Crystal  Symmetry  Case  Functional  Minimum O-Al distance [angstrom]
Al  Fm-3m  Ru-O pair (Ru on Al's site and interstitial O), 108-site supercell, 4.35 Å apart, sharing 1 host neighbour, O beside 4 Al  r2SCAN meta-GGA  1.86